Calculated properties

crystal & symmetry & case & functional & calculated band gap [eV] \\
\hline
BaCaPd2O6 & Amm2 & - & DD-PBE0 & 1.55 \\
Ga2AlP2Bi & I-4m2 & - & evGW0@r²SCAN & 0.74 \\
ordered Ge$_{0.25}$Si$_{0.75}$ & P-6m2 & - & HSE06 & 0.91 \\
AlSeI & C2/m & - & r²SCAN+D3(BJ) & 2.26 \\
Zn$_{2}$Cd$_{2}$Se$_{3}$Te & Pm & - & evGW@r²SCAN & 1.44 \\
La$_{2}$Ge$_{2}$Se & R-3m & at 6 GPa & PBEsol & 0.00 \\
ordered Cd$_{0.5}$Mg$_{0.5}$S & P4/mmm & - & r²SCAN+D4 & 0.71 \\
HfZrTiSe$_{6}$ & P312 & - & HSE06 & 0.70 \\